Simulation summary

## Ag2Ga2Te3Se (space group C2), (001) surface, ending in Te over Ga and, on the other side, ending in Ag over Te
r2SCAN+rVV10 results
average surface energy: 0.45 J/m^2
mean tensile surface stress τ (in-plane average): 0.2 N/m

## Cu₂HgIn₂S₅ (space group Cm), tin-for-indium substitution, 2a site at x = 0.59, y = 0, z = 0.61, growth conditions giving the lowest defect formation energy
r2SCAN with HSE06 band edges results
defect formation energy at the valence band maximum (q = +1): -0.17 eV
defect formation energy at the valence band maximum (q = 0): 0.57 eV
defect formation energy at the valence band maximum (q = -1): 2.04 eV

## InSe₃ (space group P1), bromine-for-selenium substitution, Wyckoff position 1a (0.56, 0.9, 0.86)
r2SCAN+rVV10 with HSE06 band edges results
ZPL for capture of a valence-band hole (initial charge state -1): 0.78 eV
structural relaxation energy after a defect of charge -1 captures a hole: 0.41 eV
mean energy of the phonons coupled to hole capture by a centre of charge -1: 10 meV
lower bound on the HR factor for hole capture at charge -1: 38.9
ΔEb (classical, nonradiative hole capture, q = -1): 0.09 eV
emission peak energy for radiative hole capture in charge state -1: 0.38 eV

## CuHg2AlTe4 (space group Pmn21), (010) surface, ending in Hg2Te2 over CuAlTe2
r2SCAN+rVV10 results
Te surface-atom displacement along the outward normal, referenced to the slab center: 0.24 Å
Hg surface-atom displacement along the outward normal, referenced to the slab center: -0.67 Å

## indium phosphide, indium-on-phosphorus antisite
r2SCAN+rVV10 with HSE06 band edges results
no. of unpaired electrons for defect charge +2: 0.00
no. of unpaired electrons for defect charge +1: 1
no. of unpaired electrons for defect charge 0: 0.00
no. of unpaired electrons for defect charge -1: 1

## Tb₃CuSiSe₇ (space group P6₃), zirconium-for-terbium substitution
r2SCAN with HSE06 band edges results
remark: 4f levels left out
donor level (+/0) above Ev: 1.63 eV
donor level (+/0) below Ec: 0.73 eV

## Ga₂TeS₂ (space group I4₁md), hydrogen interstitial defect, optimal growth conditions for forming the defect
r2SCAN+rVV10 with HSE06 band edges results
defect formation energy at mid-gap: 1.79 eV

## lanthanum hafnate pyrochlore, zirconium-for-lanthanum substitution
r2SCAN with HSE06 band edges results
no. of unpaired electrons for defect charge +1: 0.00
no. of unpaired electrons for defect charge 0: 1
no. of unpaired electrons for defect charge -1: 0.00
no. of unpaired electrons for defect charge -2: 1
no. of unpaired electrons for defect charge -3: 0.00

## calcium titanate-type magnesium aluminate, nitrogen-for-oxygen substitution, Wyckoff position 4a (0, 0, 0)
HSE06 results
remark: further charges may be stable
acceptor level (0/−) above Ev: 2.20 eV
acceptor level (0/−) below Ec: 4.92 eV

## (10-10)-oriented CaCu5-type LaCu₅ surface, top layer LaCu, then Cu
r2SCAN results
WF: 2.82 eV

## (100)-oriented sodium pyrosulfate surface (space group P-1), top layer a half layer of O, then a half layer of O and O, from the bulk band edges
r2SCAN results
electron affinity: 2.58 eV

## θ-alumina, magnesium-for-aluminum substitution, 4i site at (0.34, 0, 0.18)
HSE06 results
remark: further charges may be stable
acceptor level (0/−) above Ev: 0.60 eV
acceptor level (0/−) below Ec: 5.98 eV
measured: Al2O3 (phase not stated): defect level above the valence band = 0.7 eV (for Mg, acceptor, Al site, hole emission energy, thermal annealing kinetics); Al2O3 (sapphire, R-3c): defect level above the valence band = 0.7 eV (single crystal, for Mg, 220 to 300 K, acceptor, thermal energy to free trapped hole, compensated crystals after UV excitation, thermal recombination kinetics)

## CuAu-ordered InGaP2 (space group P-4m2)
r2SCAN results
average volume per atom: 22.9 Å3/atom

## (001)-oriented LaB₂O₄Cl surface (space group P-1), top layer Cl, then La, from the bulk band edges
HSE06 results
VBM depth below vacuum: 8.92 eV

## tetragonal strontium titanate, migration of the copper interstitial, q = +1
CCSD(T) embedded in RPA+ results
remark: this method missed its lab check
barrier to long-range migration in 3D: 1.19 eV

## β-gallium oxide, beryllium-for-gallium substitution next to a carbon-for-oxygen substitution
HSE06 results
defect magnetic moment μ in the q = +3 state: 0 Bohr magnetons
defect magnetic moment μ in the q = +1 state: 0 Bohr magnetons
defect magnetic moment μ in the q = -1 state: 0 Bohr magnetons
defect magnetic moment μ in the q = -2 state: 1 Bohr magnetons

## (10-11)-oriented Mg₃Au surface (space group P6₃/mmc), top layer Mg, then 2 Mg
r2SCAN results
Mg surface-atom displacement along the outward normal, referenced to the slab center: -0.28 Å

## beta-Cs₂I₄O₁₁, calcium-for-cesium substitution, reduced coordinates (0.12, 0.25, 0.06), position 4e
r2SCAN with HSE06 band edges results
ZPL for capture of a valence-band hole (initial charge state -1): 2.27 eV
structural relaxation energy after a defect of charge -1 captures a hole: 1.06 eV
mean energy of the phonons coupled to hole capture by a centre of charge -1: 42 meV
ΔEb (classical, nonradiative hole capture, q = -1): 0.35 eV
emission peak energy for radiative hole capture in charge state -1: 1.21 eV
emission FWHM at 300 K for hole capture in charge state -1: 0.60 eV

## (101)-oriented IrAl₄Ge surface (space group I4₁/amd), top layer 2 Al, then Ir
r2SCAN results
WF: 4.14 eV

## CaTiF₅ (space group C2/c)
r2SCAN+U results
minimum Ti–F interatomic distance: 1.90 Å
minimum Ca–F interatomic distance: 2.23 Å

## Te (space group R-3)
r2SCAN+rVV10 with HSE06 band edges results
p-type limit of EF − EV: -0.16 eV
n-type doping limit (E_CBM − EF): 0.28 eV

## Al₅As₃S₃ (space group Pmm2), arsenic-on-aluminum antisite, 1a site at x = 0, y = 0, z = 0, growth conditions giving the lowest defect formation energy
r2SCAN with HSE06 band edges results
remark: further charges may be stable
defect formation energy at mid-gap: 1.57 eV

## rutile SnO2 (space group P42/mnm), Ga on Sn's site next to Sb on Sn's site
HSE06 results
double donor level (2+/+) above Ev: 0.02 eV
double donor level (2+/+) below Ec: 2.82 eV
donor level (+/0) above Ev: 0.37 eV
donor level (+/0) below Ec: 2.47 eV

## monoclinic HfO2 (space group P21/c), Nb on Hf's site next to a vacancy of Hf
r2SCAN results
remark: Nb_Hf–v_Hf can rearrange into a lower defect
metastable double acceptor level (−/2−) above Ev: 0.79 eV
metastable triple acceptor level (2−/3−) above Ev: 0.90 eV

## bulk 2H-tungsten diselenide, migration of the nickel interstitial, q = 0
HSE06 results
remark: this method missed its lab check
migration barrier in the (0 0 1) plane: 1.16 eV

## (100)-oriented TbWC₂ surface (space group Pnma), top layer C, then C and TbW
r2SCAN results
surface energy γ: 2.40 J/m^2

## (01-11)-oriented Sr₃Mg₂Cu₂As₄ surface (space group P-3m1), top layer Sr (out of SrAs), then Cu, As (out of SrAs) and As
r2SCAN results
mean tensile surface stress (τ11 + τ22)/2: 0.0 N/m

## Sr₃Sc₂O₆ (space group I4/mmm), chlorine-for-oxygen substitution, reduced coordinates (0, 0, 0.3), position 4e
HSE06 results
remark: further charges may be stable
donor level (+/0) above Ev: 3.28 eV
donor level (+/0) below Ec: 0.77 eV

## (10-10)-oriented LaTaGe₃ surface (space group P6₃/mmc), top layer Ge, then La
r2SCAN results
WF: 3.89 eV

## (100)-oriented Tm₂Mo₃Si₄ surface (space group P2₁/c), top layer Si, then Tm
r2SCAN results
mean tensile surface stress (τ11 + τ22)/2: 2.3 N/m

## (110)-oriented AgInTeSe surface (space group I2₁2₁2₁), top layer AgInTe₂, then AgInSe₂, from the bulk band edges
HSE06 results
electron affinity: 4.74 eV

## (001)-oriented Eu₂Cu(SO₄)₂(TeO₃)₂ surface (space group P-1), top layer a half layer of Cu, then O
r2SCAN results
Cu surface-atom displacement along the outward normal, referenced to the slab center: -0.44 Å